Relaxed structures from a DFT study of P on Si's site next to Sc on Si's site in SiC (P63mc); 4H polytype, on the Si site with 4 C at 1.88 to 1.89 Å

They can include metastable forms, forms that only their symmetry keeps from distorting, and reference structures, such as a clean host or a free molecule. Many lattices were held, and may come from another functional. Learned potentials proposed many of the starting structures, and made any amorphous part.

A supercell with the defect (80 C, 1 P, 1 Sc and 78 Si atoms), relaxed in r2SCAN:
160
Lattice="-6.1558 10.6622 0 7.6948 -2.6655 -10.0772 -12.3116 -5.3311 0" pbc="T T T"
Si 0.002 -5.346 -10.072
Si -1.556 -2.664 -10.074
Si -4.611 -2.645 -10.075
Si -3.079 0.001 -10.075
Si -4.638 2.642 -10.065
Si -7.679 2.662 -10.074
Si -1.524 2.66 -10.07
Si 1.544 2.665 -10.074
C -3.078 5.324 -8.262
C -6.152 -5.326 -8.192
C -3.075 -5.33 -8.189
C -7.696 -2.665 -8.192
C -4.617 -2.659 -8.185
C -1.543 -2.665 -8.187
C 1.537 -2.667 -8.194
C -9.237 0.003 -8.191
C -6.157 -0.001 -8.186
C -3.078 0 -8.188
C 0 -0.002 -8.19
C 3.08 0.004 -8.191
C -10.768 2.669 -8.19
C -7.69 2.664 -8.185
C -4.619 2.657 -8.183
C -1.538 2.663 -8.187
C 1.542 2.668 -8.186
C -6.156 5.33 -8.191
C 0.001 5.333 -8.191
C 4.621 -2.661 -8.03
Si -4.619 -6.218 -7.559
Si -6.158 -3.555 -7.563
Si -3.081 -3.555 -7.558
Si -0.002 -3.551 -7.561
Si -7.7 -0.891 -7.561
Si -4.616 -0.886 -7.552
Si -1.541 -0.888 -7.555
Si 1.545 -0.887 -7.562
Si -9.236 1.78 -7.557
Si -3.077 1.769 -7.551
Si 0.007 1.775 -7.558
Si 3.079 1.776 -7.557
Si -7.699 4.44 -7.556
Si -4.628 4.434 -7.571
Si -1.526 4.439 -7.57
Si 1.54 4.443 -7.556
Si -3.07 7.127 -7.555
Si 4.62 -0.888 -7.541
Si -6.162 1.771 -7.55
Si -0.001 7.118 -7.538
C -9.236 -3.552 -5.66
C -6.161 -3.553 -5.668
C -3.08 -3.555 -5.665
C -10.775 -0.889 -5.662
C -7.7 -0.89 -5.667
C -4.615 -0.885 -5.654
C -1.541 -0.887 -5.657
C 1.545 -0.892 -5.67
C -9.231 1.778 -5.661
C -6.157 1.775 -5.659
C -3.077 1.773 -5.656
C 0.001 1.778 -5.667
C -10.773 4.444 -5.66
C -7.695 4.443 -5.66
C -4.612 4.446 -5.683
C -1.546 4.453 -5.681
C -6.159 7.108 -5.669
C -3.094 7.092 -5.658
C -7.693 -6.202 -5.642
C -12.294 1.771 -5.643
Si -4.624 -2.669 -5.057
Si -1.538 7.996 -5.055
Si -9.231 -5.328 -5.034
Si -6.155 -5.328 -5.035
Si -7.697 -2.666 -5.041
Si -1.539 -2.667 -5.045
Si -12.31 0.003 -5.037
Si -9.237 0 -5.04
Si -6.163 -0.005 -5.042
Si -3.075 -0.002 -5.011
Si 0.009 -0.002 -5.047
Si -10.768 2.665 -5.032
Si -7.694 2.665 -5.035
Si -4.615 2.669 -5.048
Si -1.538 2.674 -5.05
Si 1.539 2.666 -5.037
Si -9.236 5.332 -5.038
Si -6.154 5.333 -5.046
Si -3.082 5.331 -5.036
Si -4.62 7.994 -5.039
C -4.63 -2.68 -3.176
C -12.313 0.002 -3.151
C -9.239 -0.002 -3.152
C -6.169 -0.011 -3.16
C 0.017 -0.005 -3.171
C -13.853 2.664 -3.157
C -4.617 2.68 -3.172
C -1.535 2.684 -3.174
C -6.153 5.331 -3.159
C -3.079 5.33 -3.151
C -7.691 7.989 -3.16
C -4.619 7.997 -3.151
C -9.231 -5.332 -3.147
C -10.772 -2.666 -3.147
C -7.694 -2.669 -3.145
C -3.076 -0.005 -3.091
C -10.77 2.668 -3.145
C -7.694 2.664 -3.145
C -12.308 5.329 -3.142
C -9.234 5.332 -3.141
Si -10.765 -4.445 -2.515
Si -7.694 -4.448 -2.518
Si -12.308 -1.769 -2.515
Si -9.233 -1.777 -2.52
Si -6.148 -1.785 -2.539
Si -3.091 -1.83 -2.536
Si -13.852 0.889 -2.521
Si -10.776 0.89 -2.519
Si -7.702 0.883 -2.518
Si -4.656 0.915 -2.524
Si -1.488 0.919 -2.527
Si -12.314 3.548 -2.522
Si -15.39 3.553 -2.521
Si -9.233 3.552 -2.516
Si -6.153 3.558 -2.518
Si -3.075 3.553 -2.524
Si -10.777 6.218 -2.528
Si -7.686 6.215 -2.519
Si -4.616 6.22 -2.521
Si -6.158 8.89 -2.526
C -4.806 1.003 -0.701
C -1.325 1.017 -0.709
C -9.298 8.613 -0.683
C -10.723 -4.443 -0.621
C -9.214 -1.775 -0.625
C -6.097 -1.816 -0.611
C -12.28 -1.732 -0.621
C -13.852 0.892 -0.625
C -10.776 0.901 -0.624
C -7.73 0.874 -0.623
C -12.315 3.549 -0.625
C -15.393 3.553 -0.624
C -9.241 3.56 -0.622
C -6.169 3.582 -0.624
C -3.073 3.555 -0.63
C -13.839 6.213 -0.621
C -10.801 6.227 -0.597
C -7.678 6.193 -0.623
C -4.617 6.224 -0.626
C -6.179 8.893 -0.629
Sc -3.063 0.006 -0.092
Si -12.276 -5.305 -0.01
Si -10.762 -2.664 -0.003
Si -13.812 -2.638 -0.013
Si -6.171 0.024 -0.004
Si -13.858 2.661 0.001
Si -7.694 2.665 -0.003
Si -4.639 2.686 -0.01
Si -3.078 5.331 -0.004
P -10.768 7.947 -0.018
Si -7.697 7.953 0
Si -4.627 8 -0.003

A supercell with the defect (160 C, 1 P, 1 Sc and 158 Si atoms), relaxed in r2SCAN:
320
Lattice="-6.1558 -10.6622 10.0772 6.1558 10.6622 10.0772 -12.3116 5.3311 10.0772" pbc="T T T"
C 0.002 0.005 1.889
Si -1.537 -0.889 2.518
Si -0.002 1.777 2.516
C -3.077 -3.536 4.435
C -1.538 -0.886 4.416
C -3.079 1.777 4.416
C -0.004 1.776 4.409
Si -1.539 -2.662 5.044
Si -3.078 0 5.037
Si -0.001 -0.001 5.036
Si -4.618 2.666 5.039
Si -1.54 2.665 5.035
Si 1.534 2.662 5.02
C -3.08 -5.332 6.921
C -4.62 -2.664 6.932
C -1.537 -2.665 6.932
C -6.154 0 6.927
C -3.078 -0.001 6.927
C -0.002 -0.004 6.931
C -7.694 2.666 6.927
C -4.616 2.665 6.928
C -1.538 2.663 6.931
C 1.525 2.651 6.9
C -0.012 5.32 6.915
Si 0.008 3.547 7.537
Si -4.617 -4.443 7.556
Si -6.157 -1.777 7.559
Si -3.079 -1.779 7.558
Si -7.692 0.888 7.558
Si -4.617 0.887 7.557
Si -1.542 0.884 7.557
Si -6.156 3.554 7.558
Si -3.079 3.555 7.556
Si -1.545 6.214 7.559
Si 1.498 6.247 7.554
C 1.345 6.339 9.377
C 3.08 8.886 9.448
C -6.155 -7.107 9.453
C -7.694 -4.442 9.453
C -4.617 -4.443 9.453
C -6.157 -1.777 9.455
C -3.079 -1.778 9.454
C -7.679 0.889 9.453
C -4.613 0.888 9.452
C -1.544 0.882 9.454
C 0.057 3.514 9.466
C -9.225 3.558 9.453
C -6.149 3.554 9.453
C -3.065 3.552 9.452
C -4.628 6.218 9.453
C -1.575 6.202 9.454
Si -6.145 -10.642 10.078
Si -4.614 -7.99 10.077
Si -6.155 -5.331 10.076
Si -3.078 -5.331 10.077
Si -7.697 -2.666 10.077
Si -4.618 -2.667 10.077
Si -1.544 -2.671 10.078
Si -9.212 0 10.079
Si -6.151 0 10.077
Si -3.084 -0.004 10.077
Si -0.029 -0.023 10.089
Si -10.766 2.67 10.074
Si -7.69 2.666 10.077
Si -4.612 2.663 10.077
Si -1.54 2.65 10.083
Si -9.234 5.333 10.077
Si -6.16 5.331 10.078
Si -3.097 5.33 10.08
Si -0.016 5.357 10.075
Si -1.539 7.997 10.074
Si 1.512 8.024 10.067
C -7.696 -7.996 11.963
C -4.617 -7.994 11.968
C -9.234 -5.33 11.965
C -6.155 -5.332 11.966
C -3.078 -5.331 11.965
C -10.774 -2.664 11.965
C -7.695 -2.666 11.966
C -4.616 -2.667 11.967
C -1.54 -2.668 11.967
C -9.228 -0.001 11.968
C -6.155 0 11.965
C -3.078 -0.001 11.964
C -0.004 -0.007 11.968
C -10.771 2.667 11.966
C -7.694 2.666 11.966
C -4.616 2.665 11.965
C -1.539 2.664 11.964
C -9.233 5.332 11.966
C -6.157 5.331 11.967
C -3.082 5.329 11.967
C -0.002 5.33 11.963
C -7.695 7.998 11.967
C -4.617 7.996 11.964
C -1.538 7.995 11.964
C 1.539 8 11.964
C 4.62 8.001 11.964
C 3.079 10.663 11.966
Si -9.233 -8.886 12.596
Si -7.696 -6.221 12.594
Si -4.615 -6.218 12.599
Si -9.234 -3.553 12.596
Si -6.157 -3.555 12.597
Si -3.079 -3.559 12.601
Si -10.773 -0.885 12.597
Si -7.693 -0.889 12.599
Si -4.618 -0.888 12.596
Si -1.545 -0.892 12.599
Si -12.313 1.778 12.596
Si -9.234 1.777 12.597
Si -6.156 1.777 12.597
Si -3.082 1.774 12.598
Si -0.011 1.767 12.587
Si -10.773 4.443 12.596
Si -7.696 4.443 12.598
Si -4.618 4.443 12.599
Si -1.54 4.446 12.597
Si 1.547 4.462 12.601
Si -9.233 7.108 12.595
Si -6.155 7.108 12.596
Si -3.077 7.109 12.597
Si 0.005 7.112 12.596
Si 3.081 7.109 12.613
Si -4.615 9.773 12.595
Si -1.537 9.774 12.596
Si 1.539 9.773 12.596
C -10.773 -6.22 14.492
C -7.699 -6.222 14.487
C -4.614 -6.218 14.497
C -12.311 -3.556 14.493
C -9.234 -3.554 14.491
C -6.156 -3.555 14.491
C -3.077 -3.559 14.499
C -13.833 -0.897 14.513
C -10.769 -0.889 14.493
C -7.693 -0.889 14.493
C -4.616 -0.885 14.486
C -1.539 -0.885 14.487
C -12.313 1.777 14.495
C -9.233 1.777 14.493
C -6.156 1.778 14.491
C -3.077 1.778 14.49
C 0.005 1.779 14.478
C -10.773 4.443 14.493
C -7.696 4.443 14.494
C -4.618 4.442 14.492
C -1.543 4.443 14.49
C 1.523 4.426 14.498
C -9.234 7.107 14.489
C -6.154 7.107 14.49
C -3.077 7.108 14.491
C 0.002 7.106 14.492
C -7.697 9.774 14.498
C -4.612 9.771 14.486
C -1.537 9.773 14.491
C 1.538 9.777 14.493
C -0.001 12.441 14.493
Si -12.311 -5.332 15.116
Si -9.236 -5.331 15.114
Si -6.161 -5.335 15.109
Si -13.847 -2.665 15.12
Si -10.772 -2.665 15.116
Si -7.694 -2.666 15.117
Si -4.617 -2.66 15.109
Si -1.538 -2.66 15.111
Si -12.307 -0.001 15.123
Si -9.232 -0.001 15.116
Si -6.155 0.001 15.115
Si -3.078 0.001 15.115
Si 0.001 0 15.113
Si -10.774 2.664 15.115
Si -7.695 2.665 15.116
Si -4.617 2.666 15.116
Si -1.538 2.667 15.111
Si 1.536 2.665 15.121
Si -9.235 5.331 15.116
Si -6.155 5.33 15.115
Si -3.08 5.332 15.115
Si -0.003 5.328 15.117
Si -7.692 7.994 15.111
Si -4.616 7.996 15.115
Si -1.537 7.996 15.115
Si 1.54 8.001 15.121
Si -9.232 10.66 15.143
Si -6.149 10.66 15.109
Si -3.075 10.66 15.115
Si 0 10.663 15.115
C -12.314 -5.332 17.004
C -9.239 -5.333 17.002
C -13.852 -2.669 17.007
C -10.774 -2.666 17.005
C -7.694 -2.669 17.007
C -4.618 -2.651 16.985
C -1.536 -2.649 16.984
C -12.309 0.002 17.01
C -9.233 0 17.006
C -6.157 0.004 17.002
C -3.078 0.003 17.002
C 0.002 0.007 16.999
C -10.772 2.665 17.006
C -7.696 2.667 17.005
C -4.616 2.665 17.003
C -1.537 2.666 17
C 1.539 2.664 17.005
C -9.237 5.333 17.012
C -6.154 5.328 17.003
C -3.078 5.331 17.003
C -0.001 5.331 17.005
C -7.69 7.988 16.996
C -4.618 7.996 17.004
C -1.539 7.996 17.004
C -6.14 10.657 16.984
C -3.073 10.661 17.002
C -4.617 13.329 17.006
C -9.233 10.656 17.064
Si -13.852 -4.443 17.637
Si -10.777 -4.444 17.635
Si -15.39 -1.776 17.634
Si -12.313 -1.777 17.636
Si -9.234 -1.779 17.636
Si -6.156 -1.771 17.637
Si -3.077 -1.777 17.63
Si -13.853 0.886 17.633
Si -10.772 0.888 17.638
Si -7.696 0.89 17.635
Si -4.617 0.888 17.635
Si -1.539 0.889 17.634
Si -12.312 3.548 17.636
Si -9.235 3.553 17.635
Si -6.154 3.551 17.635
Si -3.077 3.554 17.633
Si 0 3.554 17.635
Si -10.781 6.218 17.623
Si -7.688 6.213 17.637
Si -4.617 6.219 17.635
Si -1.539 6.22 17.635
Si -9.247 8.831 17.618
Si -6.159 8.889 17.629
Si -3.079 8.885 17.635
Si -4.608 11.55 17.638
Si -7.646 11.579 17.63
Si -3.077 14.218 17.635
C -7.484 11.676 19.449
C -16.92 -4.429 19.531
C -13.852 -4.442 19.532
C -15.388 -1.773 19.53
C -12.312 -1.777 19.531
C -9.236 -1.779 19.53
C -6.177 -1.736 19.531
C -13.852 0.887 19.53
C -10.773 0.887 19.533
C -7.704 0.903 19.53
C -4.616 0.889 19.53
C -1.538 0.894 19.529
C -12.312 3.547 19.531
C -6.15 3.543 19.53
C -9.244 3.56 19.53
C -3.078 3.556 19.529
C -7.672 6.179 19.533
C -4.616 6.22 19.53
C -9.297 8.607 19.472
C -6.18 8.89 19.526
C -3.081 8.884 19.53
C -4.567 11.55 19.532
C -6.13 14.261 19.531
C -10.808 6.227 19.554
P -10.769 7.946 20.137
Sc -9.221 10.667 20.063
Si -6.12 10.687 20.146
Si -7.659 13.355 20.143
Si -13.851 -2.665 20.154
Si -10.774 -2.666 20.154
Si -12.313 -0.001 20.155
Si -9.233 0 20.154
Si -6.165 0.019 20.156
Si -3.076 -0.001 20.152
Si -10.774 2.661 20.157
Si -7.696 2.67 20.155
Si -4.613 2.661 20.154
Si -1.539 2.668 20.152
Si -9.222 5.323 20.161
Si -6.141 5.312 20.156
Si -3.077 5.333 20.153
Si -7.694 7.945 20.156
Si -4.626 7.999 20.153
C -12.312 -0.001 22.044
C -9.233 0 22.042
C -6.157 0.004 22.045
C -10.772 2.665 22.043
C -7.695 2.667 22.043
C -4.616 2.665 22.043
C -9.233 5.328 22.043
C -6.153 5.329 22.045
C -10.773 7.988 21.973
C -7.694 7.996 22.043
C -6.152 10.664 22.043
C -9.23 10.665 22.201
Si -13.853 -0.888 22.677
Si -12.312 1.776 22.675
Si -9.233 1.776 22.675
Si -6.155 1.777 22.675
Si -10.773 4.437 22.677
Si -7.69 4.44 22.677
Si -4.615 4.442 22.675
Si -9.219 7.102 22.666
Si -6.153 7.108 22.676
Si -7.695 9.783 22.694
C -12.311 1.777 24.566
C -9.233 1.777 24.569
C -10.773 4.441 24.568
C -7.696 4.444 24.569
C -9.24 7.113 24.559
Si -10.773 2.663 25.196
Si -7.695 2.665 25.194
Si -9.235 5.332 25.191
Si -9.232 10.662 25.178
C -9.234 5.333 27.079
Si -12.31 3.563 27.714
Si -10.772 6.222 27.714

A supercell with the defect (160 C, 1 P and 159 Si atoms, charge +1), relaxed in r2SCAN:
320
Lattice="-6.1558 -10.6622 10.0772 6.1558 10.6622 10.0772 -12.3116 5.3311 10.0772" pbc="T T T"
Si 0.001 0 0.001
C 0 0 1.888
Si -1.539 -0.888 2.52
Si 0 1.776 2.519
C -3.078 -3.554 4.414
C -1.539 -0.888 4.414
C -3.077 1.78 4.414
C -0.001 1.778 4.414
Si -3.078 -5.331 5.038
Si -1.539 -2.666 5.038
Si -3.077 0 5.038
Si 0 -0.001 5.039
Si -4.618 2.666 5.039
Si -1.537 2.666 5.038
Si 3.069 5.318 5.048
C -3.078 -5.331 6.927
C -4.617 -2.666 6.928
C -1.539 -2.666 6.927
C -6.156 0 6.927
C -3.078 0 6.927
C 0 0 6.927
C -7.695 2.665 6.927
C -4.617 2.666 6.927
C -1.539 2.666 6.926
C 1.539 2.666 6.927
C -0.001 5.331 6.927
C 3.079 5.331 6.927
Si -4.617 -4.444 7.556
Si -6.156 -1.777 7.556
Si -3.078 -1.777 7.556
Si -7.695 0.888 7.558
Si -4.617 0.888 7.557
Si -1.54 0.887 7.558
Si -0.001 3.548 7.56
Si -6.156 3.554 7.558
Si -3.079 3.553 7.559
Si -1.543 6.217 7.561
Si 1.539 6.201 7.553
C 1.539 6.226 9.442
C 3.072 8.882 9.442
C -6.156 -7.108 9.454
C -7.694 -4.442 9.454
C -4.617 -4.443 9.453
C -6.156 -1.777 9.453
C -3.077 -1.777 9.453
C -7.694 0.888 9.455
C -4.617 0.888 9.454
C -1.539 0.888 9.454
C -9.234 3.554 9.454
C -6.156 3.554 9.453
C -3.078 3.554 9.453
C 0 3.555 9.453
C -4.616 6.22 9.453
C -1.539 6.219 9.452
Si -4.617 -7.997 10.077
Si -6.156 -5.33 10.074
Si -3.077 -5.331 10.075
Si -7.694 -2.666 10.075
Si -4.617 -2.665 10.064
Si -1.539 -2.666 10.075
Si -9.233 0 10.077
Si -6.155 0.001 10.075
Si -3.078 0 10.074
Si 0 0 10.077
Si -10.772 2.665 10.078
Si -7.694 2.666 10.077
Si -4.617 2.667 10.076
Si -1.54 2.666 10.076
Si 1.539 2.665 10.078
Si -9.234 5.331 10.077
Si -6.156 5.331 10.077
Si -3.08 5.331 10.078
Si -0.001 5.331 10.076
Si -1.54 7.996 10.076
Si 1.539 7.997 10.078
C -7.694 -7.996 11.966
C -4.617 -7.996 11.966
C -9.233 -5.331 11.966
C -6.155 -5.328 11.972
C -3.079 -5.327 11.972
C -10.771 -2.666 11.967
C -7.691 -2.666 11.972
C -4.617 -2.666 11.958
C -1.543 -2.666 11.972
C -9.233 0 11.967
C -6.153 -0.002 11.972
C -3.081 -0.003 11.972
C -0.001 0 11.966
C -10.773 2.666 11.966
C -7.694 2.665 11.967
C -4.616 2.666 11.965
C -1.54 2.664 11.966
C 1.539 2.665 11.966
C -9.234 5.331 11.966
C -6.156 5.331 11.966
C -3.077 5.331 11.965
C 0.001 5.331 11.963
C 3.077 5.332 11.963
C -7.695 7.998 11.967
C -4.617 7.997 11.966
C -1.538 7.997 11.963
C 1.539 7.996 11.963
C 4.616 7.997 11.963
C 3.078 10.661 11.963
Si -9.234 -8.885 12.596
Si -7.697 -6.219 12.595
Si -4.617 -6.223 12.595
Si -9.234 -3.555 12.595
Si -6.149 -3.549 12.581
Si -3.085 -3.55 12.58
Si -10.774 -0.888 12.597
Si -7.697 -0.886 12.596
Si -4.617 -0.897 12.581
Si -1.536 -0.887 12.595
Si -12.312 1.777 12.596
Si -9.234 1.778 12.597
Si -6.154 1.779 12.595
Si -3.079 1.778 12.594
Si 0.001 1.778 12.596
Si -10.773 4.443 12.597
Si -7.695 4.443 12.597
Si -4.617 4.444 12.596
Si -1.539 4.443 12.596
Si 1.539 4.442 12.597
Si -9.233 7.108 12.596
Si -6.156 7.108 12.597
Si -3.078 7.109 12.597
Si 0 7.108 12.597
Si 3.078 7.108 12.597
Si -4.616 9.774 12.597
Si -1.539 9.774 12.597
Si 1.539 9.774 12.597
C -10.771 -6.219 14.492
C -7.689 -6.207 14.491
C -4.617 -6.221 14.492
C -12.308 -3.554 14.492
C -9.22 -3.554 14.491
C -6.102 -3.523 14.512
C -3.132 -3.523 14.512
C -13.851 -0.889 14.491
C -10.772 -0.889 14.492
C -7.696 -0.887 14.492
C -4.617 -0.95 14.512
C -1.538 -0.887 14.492
C -12.312 1.777 14.491
C -9.233 1.777 14.492
C -6.148 1.767 14.491
C -3.086 1.766 14.491
C 0 1.777 14.491
C -10.773 4.443 14.492
C -7.693 4.44 14.492
C -4.617 4.442 14.491
C -1.541 4.44 14.491
C 1.539 4.443 14.491
C -9.234 7.108 14.492
C -6.157 7.111 14.492
C -3.078 7.108 14.491
C -0.001 7.108 14.491
C -7.701 9.786 14.491
C -4.619 9.775 14.492
C -1.539 9.774 14.491
C 1.539 9.774 14.491
C -0.001 12.439 14.491
Si -12.312 -5.331 15.116
Si -9.235 -5.331 15.118
Si -6.147 -5.344 15.125
Si -13.85 -2.665 15.116
Si -10.771 -2.664 15.116
Si -7.702 -2.651 15.125
P -4.617 -2.665 15.117
Si -1.533 -2.651 15.125
Si -12.314 0 15.116
Si -9.24 0.004 15.117
Si -6.172 0 15.125
Si -3.063 -0.001 15.125
Si -10.774 2.666 15.116
Si -7.696 2.664 15.116
Si -4.617 2.667 15.117
Si -1.538 2.664 15.115
Si 1.54 2.666 15.116
Si -9.234 5.329 15.116
Si -6.156 5.331 15.116
Si -3.078 5.332 15.116
Si 0 5.33 15.115
Si -10.773 7.99 15.117
Si -7.697 7.997 15.117
Si -4.616 7.997 15.116
Si -1.539 7.997 15.116
Si 1.539 7.997 15.115
Si -6.155 10.662 15.118
Si -3.078 10.662 15.116
Si 0 10.662 15.116
C -4.617 -2.666 16.941
C -12.311 -5.331 17.004
C -9.233 -5.331 17.004
C -13.851 -2.665 17.005
C -10.772 -2.666 17.004
C -7.695 -2.666 17.004
C -1.539 -2.666 17.004
C -12.312 0 17.004
C -9.234 0 17.004
C -6.156 0.001 17.004
C -3.078 0 17.004
C 0 0 17.004
C -10.773 2.666 17.005
C -7.694 2.665 17.004
C -4.617 2.665 17.004
C -1.54 2.665 17.004
C 1.539 2.665 17.005
C -9.234 5.332 17.004
C -6.156 5.331 17.004
C -3.078 5.331 17.004
C -0.001 5.331 17.004
C -7.695 7.998 17.004
C -4.617 7.997 17.005
C -1.539 7.996 17.005
C -6.156 10.663 17.004
C -3.078 10.662 17.005
C -4.618 13.327 17.004
Si -13.851 -4.442 17.636
Si -10.774 -4.443 17.636
Si -15.389 -1.777 17.635
Si -12.313 -1.777 17.636
Si -9.239 -1.776 17.638
Si -6.171 -1.768 17.63
Si -3.062 -1.768 17.63
Si -13.851 0.888 17.634
Si -10.774 0.889 17.636
Si -7.7 0.892 17.638
Si -4.616 0.894 17.638
Si -1.534 0.892 17.638
Si -12.312 3.554 17.635
Si -9.235 3.555 17.636
Si -6.156 3.555 17.636
Si -3.077 3.555 17.636
Si 0.001 3.555 17.635
Si -10.773 6.218 17.636
Si -7.695 6.219 17.636
Si -4.617 6.219 17.636
Si -1.539 6.219 17.634
Si -9.233 8.879 17.638
Si -6.155 8.884 17.636
Si -3.078 8.885 17.635
Si -7.69 11.548 17.638
Si -4.615 11.55 17.637
Si -3.077 14.217 17.636
C -16.929 -4.443 19.531
C -13.851 -4.442 19.531
C -15.39 -1.776 19.532
C -12.311 -1.777 19.531
C -9.232 -1.777 19.53
C -6.15 -1.78 19.519
C -13.851 0.888 19.531
C -10.772 0.888 19.531
C -7.694 0.888 19.53
C -4.617 0.889 19.529
C -1.539 0.888 19.53
C -12.313 3.554 19.532
C -9.234 3.554 19.531
C -6.156 3.554 19.53
C -3.078 3.554 19.53
C -10.773 6.22 19.53
C -7.695 6.22 19.53
C -4.616 6.22 19.53
C -9.234 8.886 19.53
C -6.156 8.885 19.531
C -3.077 8.885 19.532
C -7.694 11.55 19.529
C -4.617 11.55 19.531
C -6.157 14.216 19.53
Si -13.85 -2.666 20.154
Si -10.773 -2.666 20.155
Si -12.311 -0.001 20.153
Si -9.234 0 20.155
Si -6.155 0.002 20.153
Si -3.079 0.002 20.153
Si -10.773 2.665 20.154
Si -7.694 2.666 20.155
Si -4.617 2.668 20.155
Si -1.539 2.667 20.154
Si -9.234 5.331 20.155
Si -6.156 5.331 20.154
Si -3.079 5.331 20.153
Si -7.694 7.996 20.155
Si -4.616 7.996 20.154
Si -9.232 10.662 20.154
Si -6.154 10.661 20.155
Si -7.694 13.326 20.153
C -12.312 0.001 22.043
C -9.234 0 22.043
C -6.156 -0.001 22.041
C -10.774 2.665 22.043
C -7.695 2.665 22.043
C -4.617 2.665 22.042
C -9.234 5.331 22.043
C -6.156 5.331 22.043
C -7.695 7.997 22.043
C -6.156 10.662 22.043
Si -13.848 -0.888 22.672
Si -12.311 1.776 22.672
Si -9.234 1.777 22.674
Si -6.156 1.777 22.674
Si -10.772 4.443 22.673
Si -7.695 4.443 22.674
Si -4.618 4.442 22.674
Si -9.233 7.108 22.674
Si -6.156 7.108 22.674
Si -7.695 9.774 22.674
C -12.326 1.776 24.568
C -9.237 1.777 24.569
C -10.773 4.442 24.569
C -7.695 4.442 24.569
C -9.233 7.108 24.569
Si -10.774 2.667 25.194
Si -7.695 2.666 25.193
Si -12.305 5.335 25.194
Si -9.233 5.331 25.193
C -9.234 5.331 27.082
Si -12.306 3.556 27.715
Si -10.771 6.22 27.713
